Within DFT-PBEsol, NiCu4 in I4/m, no. 87 ((001) biaxial strain, ε = +1.2%) is found to have a cell volume per atom of 11.1 Å3/atom. Pb3SnSeS3 in Cm was studied in DFT-r2SCAN, where its cell volume per atom equals 27.0 Å3/atom. Within PET-MAD-S 1.6+D3(BJ) (machine-learned potential), MgZnSi2P4 in I-4 is found to have a cell volume per atom of 19.7 Å3/atom. Within PET-OMAD-S+D3(BJ) (machine-learned potential), InGaZnO4 in R3m, no. 160 ((10-10) biaxial strain, ε = -1%) is found to have a cell volume per atom of 11.4 Å3/atom.